Compound & Symmetry & System & Theory & Remark & Result \\
\hline
LaAuGa6 & P4/mmm & +1% (100) biaxial strain & PET-OMat-S (machine-learned potential) & without LO-TO splitting & highest zone-center phonon 238 cm⁻¹ \\
Ta2W & I4/mmm & - & PET-OMAD-S (machine-learned potential) & without LO-TO splitting & highest zone-center phonon 171 cm⁻¹ \\
Ti4AuCu & P4/mmm & keeping the Ti4NiCu lattice & HISS & - & calculated band gap 0.00 eV \\
In4GaP3Sb2 & R3m & at 4 GPa & r2SCAN meta-GGA & without LO-TO splitting & highest zone-center phonon 346 cm⁻¹ \\
In4GaAsSb4 & R3m & at 4.5 GPa & HISS & doubtful & calculated band gap 0.47 eV \\
Pb2InTaO6 & P4/mmm & - & MACE-MPA-0 (machine-learned potential) & - & lowest optical phonon at the zone centre (negative if imaginary) -169.4 cm⁻¹ \\
ZrRhAg2 & I4/mmm & - & SevenNet-l3i5 (machine-learned potential) & - & formation energy -0.21 eV per atom \\
YNi2Al & P6_3/mmc & - & rev-vdW-DF2 & - & density of states within about 0.2 eV of the Fermi level 0.573 states/eV per atom \\
GaAl6P7 & R3m & - & DFT (PBEsol) & - & volume 20.4 Å³ per atom \\
RbMgH2Cl & P4/mmm & - & HSE06 hybrid DFT & - & calculated band gap 2.90 eV \\
Ba2Rh4Ga2AsP & Amm2 & - & DFT (PBEsol) & - & volume 20.1 Å³ per atom \\
SrRh2As2 & I4/mmm & +1.2% strain applied along the [001] axis & OFR2 & - & density of states within about 0.2 eV of the Fermi level 0.587 states/eV per atom; energy relative to the unstrained cell 0.181 meV/atom; uniaxial stress, positive in tension 0.680 GPa \\